Computed values

Crystal & Symmetry & System & Theory & Result \\
\hline
(010) Ga2 Mg2 N4 Sr1 surface & Cm & - & DFT (r2SCAN) & surface energy γ 1.67 J m-2 \\
Li8Pr7Ge10 & Cmmm & - & DFT (r2SCAN) & ωp,mid/ωp,max (principal values) 0.73; flat-surface absorptance averaged over the solar spectrum 53 %; visible light transmission (VLT) at 10 nm film thickness 26 %; localized surface plasmon resonance quality factor −ε1/ε2 at 633 nm 0.00; reflectivity at 633 nm 47 %; reflectance difference between polarizations at 633 nm 7 points \\
ordered Ge₀.₂₅Si₀.₇₅O₂ & P3₂21 & - & DFT (r2SCAN) & aa component of the lattice thermal conductivity tensor at 300 K (BTE with r2SCAN force constants) 3.38 W/m·K; κph(300 K) parallel to b from the Peierls–Boltzmann equation at the r²SCAN level 3.38 W/m·K; lattice thermal conductivity along the c axis at 300 K (BTE, r2SCAN) 7.90 W/m·K; Λ50 at 300 K (phonon BTE, r2SCAN) 42.9 nm; average lattice thermal conductivity κL at 300 K without isotope scattering (Boltzmann transport equation, r2SCAN) 4.95 W/m·K; Γ_4ph/Γ_total of heat-carrying phonons at 300 K (r2SCAN, BTE) 28.0 % \\
(211) Cd1 Pd1 Y4 surface & F4̄3m & - & DFT (r2SCAN) & surface energy γ 1.17 J m-2 \\
Al1 Mo1 O3 & C2/c & - & r2SCAN+U & maximum magnetic moment on an individual atom 1.78 Bohr magnetons; volume magnetization μ0M 0.00 T \\
spinel Lu₂MgSe₄ & - & - & r2SCAN+rVV10 & aa component of the lattice thermal conductivity tensor at 300 K (BTE with r2SCAN force constants) 5.60 W/m·K; κph(300 K) parallel to b from the Peierls–Boltzmann equation at the r²SCAN level 5.60 W/m·K; lattice thermal conductivity along the c axis at 300 K (BTE, r2SCAN) 5.60 W/m·K; Λ50 at 300 K (phonon BTE, r2SCAN) 144.8 nm; average lattice thermal conductivity κL at 300 K without isotope scattering (Boltzmann transport equation, r2SCAN) 5.67 W/m·K; Γ_4ph/Γ_total of heat-carrying phonons at 300 K (r2SCAN, BTE) 10.0 % \\
O4 Pb2 Sn1 & P4₂/mbc & - & r2SCAN+rVV10 & lowest optical phonon frequency at Γ 30 1/cm; max. Gamma-point phonon frequency (incl. LO/TO splitting) 620 1/cm \\
In3 K1 Pd2 & Cmcm & - & anisotropic Eliashberg theory in r2SCAN & r2SCAN superconducting critical temperature from the anisotropic Eliashberg equations with any spin–orbit coupling (SOC) correction applied 0.3 K \\
Ga2 S2 Te1 & I4₁md & - & rev-vdW-DF2 & crystal density 4.27 g/cc; energy relative to the most stable decomposition products -13 meV per atom \\
Al1 Cd1 Sb1 Te1 & Pmn2₁ & gap: own, wavelength: 589, thickness: 500 & r2SCAN with independent particles and HSEsol's gap, where absorption reaches 1 per μm & photon energy at α = 1 × 10⁴ cm⁻¹ 1.96 eV \\
Hf3 Li1 Se6 & P3̄1m & - & r2SCAN+rVV10, from the Fermi surface & ⟨ħω_p⟩ 2.74 eV \\
Pt4 Ta3 & I4/mmm & - & time-dependent r2SCAN & TDDFT principal electron energy-loss peak position 26.5 eV \\
Bi1 In1 Ti6 & Amm2 & - & DFT (r2SCAN) & volume per atom 18.5 Å³/atom \\
Na2AlRhO4 & C2/m & - & DFT (r2SCAN) & crystal density 4.94 g/cc; energy relative to the most stable decomposition products 16 meV per atom; E_coh per atom 4.88 eV per atom \\
Hg4ZnSe5 & R3m & - & DFT (r2SCAN) & net magnetization 0.00 Bohr magnetons per atom \\
GdMgSn & I4/mmm & (114) surface & DFT (r2SCAN) & surface energy γ 1.01 J m-2 \\
Cd3Se2S & Cc & - & HSE06 with spin-orbit coupling & HSE06+SOC band gap 1.59 eV \\
F5 Rb2 Sb1 & Cmcm & - & hybrid DFT (HSE06) & static dielectric constant ε0 7.7 \\
Ca2 N2 Zr1 & P3̄m1 & - & PBEsol with the coupling to phonons & electronic heat capacity coefficient γel 5.02 mJ/(mol K²) \\
Cu1 In1 Mg2 S4 & I4̄2m & - & hybrid DFT (HSE06) & calculated minimum vertical gap between the valence and conduction bands 2.41 eV; calculated electronic band gap Eg with SOC included 2.39 eV \\
orthorhombic InS & Pnnm & - & derived from AMSET without the carriers' screening of phonons (r2SCAN's bands fitted to HSE06's, with spin-orbit coupling), and from the phonons' Boltzmann equation (r2SCAN+rVV10) & ZT_max (n-type, T = 600 K, κph scaled from 300 K) 0.132 \\
Ba6Cd2Zn & Fmmm & (021) surface & DFT (r2SCAN) & WF 2.47 eV \\
Bi5 Nb3 O15 & Pnc2 & - & HSE06+D3 & net magnetization 0.00 Bohr magnetons per atom \\
stannite CuZn₂GaSe₄ & I4̄2m & - & DFT (r2SCAN) & aa component of the lattice thermal conductivity tensor at 300 K (BTE with r2SCAN force constants) 9.17 W/m·K; κph(300 K) parallel to b from the Peierls–Boltzmann equation at the r²SCAN level 9.17 W/m·K; lattice thermal conductivity along the c axis at 300 K (BTE, r2SCAN) 9.94 W/m·K; Λ50 at 300 K (phonon BTE, r2SCAN) 149.7 nm; average lattice thermal conductivity κL at 300 K without isotope scattering (Boltzmann transport equation, r2SCAN) 9.59 W/m·K; Γ_4ph/Γ_total of heat-carrying phonons at 300 K (r2SCAN, BTE) 13.2 % \\